DFT results

Q: What does MACE-MPA-0 (machine-learned potential) give for a (0 1 0)-oriented surface of monoclinic Mo₂N₃ [Cm] (17.1 Å thick film)?
A: The E_surf is 1.59 J/m2.

Task: estimate the HSEsol result for Co_Fe (site 2 of 3) in monoclinic Li₄NbFe₃O₁₂ [P2] (1/6 substitution) (remark: not the ground state).
Answer: computed HOMO-LUMO gap 1.054 eV, total magnetic moment per cell 17 μ_B and maximum site-projected spin moment 2.714 μ_B